GeICl (Pnma, #62), carriers: electrons; HSE06 with spin-orbit coupling where it matters, at 300 K; n-type DOS effective mass m_d* at the HSE06 level: 1.73 m₀
ZnSn2O3 (Imm2, #44); HSE06 with spin-orbit coupling where it matters, at 300 K; n-type DOS effective mass m_d* at the HSE06 level: 0.84 m₀
NbRhGe (F-43m, #216); HSE06 with spin-orbit coupling where it matters, at 300 K; n-type DOS effective mass m_d* at the HSE06 level: 0.61 m₀
YIn11N12 (P3m1); HSE06 with spin-orbit coupling where it matters, at 300 K; n-type DOS effective mass m_d* at the HSE06 level: 0.09 m₀
InSiAsS (R3m, #160); HSE06 with spin-orbit coupling where it matters, at 300 K; n-type DOS effective mass m_d* at the HSE06 level: 1.11 m₀
In2Se3 (Cmc21, #36), carriers: electrons; HSE06 with spin-orbit coupling where it matters, at 300 K; n-type DOS effective mass m_d* at the HSE06 level: 0.29 m₀
Ge6As2P6Se3 (P31m, #157), carriers: electrons; HSE06 with spin-orbit coupling where it matters, at 300 K; n-type DOS effective mass m_d* at the HSE06 level: 1.58 m₀
GaSiSe (R-3m); HSE06 with spin-orbit coupling where it matters, at 300 K; n-type DOS effective mass m_d* at the HSE06 level: 0.16 m₀
BeAlB (F-43m); HSE06 with spin-orbit coupling where it matters, at 300 K; n-type DOS effective mass m_d* at the HSE06 level: 0.63 m₀
Hg2SnSiP4 (I-4); HSE06 with spin-orbit coupling where it matters, at 300 K; n-type DOS effective mass m_d* at the HSE06 level: 0.09 m₀
α-SnSe; HSE06 with spin-orbit coupling where it matters, at 300 K; n-type DOS effective mass m_d* at the HSE06 level: 0.39 m₀
GaGeTe (R-3m, #166), carriers: both; HSE06 with spin-orbit coupling where it matters, at 300 K; n-type DOS effective mass m_d* at the HSE06 level: 0.78 m₀; hole density-of-states effective mass (HSE06): 0.27 m₀
ZnSi7P2 (I-4m2, #119); HSE06 with spin-orbit coupling where it matters, at 300 K; n-type DOS effective mass m_d* at the HSE06 level: 0.51 m₀
MnAlSi (P4/nmm); HSE06 with spin-orbit coupling where it matters, at 300 K; n-type DOS effective mass m_d* at the HSE06 level: 5.80 m₀